DFT results

formula  symmetry  system  theory  remark  maximum zone-center phonon frequency (no LO-TO splitting) [cm⁻¹]
tetragonal Ni2B  I4/mcm, tetragonal  +2% biaxial strain in the (001) plane  HSE03  without LO-TO splitting  424
tetragonal AgTi2  I4/mmm, tetragonal  -1% uniaxial strain along [001]  GGA-PBEsol  without LO-TO splitting  299
rhombohedral In2Al5As4Bi3  R3m, rhombohedral  on the lattice of In2Al5As4Sb3  GGA-PBEsol  without LO-TO splitting  369
tetragonal PtMn2W  P4/mmm, tetragonal  +0.8% uniaxial strain along [110]  GGA-PBEsol  without LO-TO splitting  265
LaAgSi  I41md  -  HSE  without LO-TO splitting  291
tetragonal GaZn2YMg  I-4m2, tetragonal  -  r²SCAN  without LO-TO splitting  275
orthorhombic ZnSrO2  Cmcm, orthorhombic  -  rigid-ion Morse (force field)  without LO-TO splitting  750
monoclinic Zn2Cd3Se3STe  Cm, monoclinic  +1% uniaxial strain along [010]  r²SCAN  without LO-TO splitting  298
orthorhombic PtMn  Pmma, orthorhombic  -  r²SCAN  not the ground state; doubtful; without LO-TO splitting  230
rhombohedral Al3InP2As2  R3m, rhombohedral  at 6 GPa  GGA-PBEsol  without LO-TO splitting  481
trigonal In2Ni2Sb  P-3m1, trigonal  -  MACE-MPA-0 (machine-learned potential)  without LO-TO splitting  183
rhombohedral LaRa2SbO6  R-3, rhombohedral  -  r²SCAN  doubtful; without LO-TO splitting  721
orthorhombic PtSi  Pnma, orthorhombic  +4.5% shear strain between [010] and [100]  HSE  without LO-TO splitting  422
Li2PdIn  F-43m  -  PET-OMAD-S (machine-learned potential)  without LO-TO splitting  378
orthorhombic Li4Rb2PSb  Pmm2, orthorhombic  on the lattice of Cs2Li4PSb  HSE  without LO-TO splitting  439
hexagonal HgPbSeTe  P-6m2, hexagonal  -  optB88-vdW  without LO-TO splitting  139
monoclinic ZrSe2Br2  C2/m, monoclinic  -3.6% biaxial strain in the (001) plane  r2SCAN+D3(BJ)  without LO-TO splitting  328
trigonal Ga2B4As3Sb3  P3m1, trigonal  -  GGA-PBEsol  without LO-TO splitting  650
tetragonal Sn4Ag  I4/mmm, tetragonal  -  HSE  without LO-TO splitting  109
orthorhombic La4O4TeS  Cmmm, orthorhombic  +1.6% biaxial strain in the (100) plane  r²SCAN  without LO-TO splitting  530
monoclinic WVGe4  C2/m, monoclinic  -  HISS  without LO-TO splitting  300
orthorhombic NiZr3O  Cmcm, orthorhombic  -1% biaxial strain in the (001) plane  GGA-PBEsol  without LO-TO splitting  453
tetragonal CdMgSe2  P-4m2, tetragonal  -  GGA-PBEsol  without LO-TO splitting  308
tetragonal ZnScLa2  P4mm, tetragonal  -  GGA-PBEsol  without LO-TO splitting  179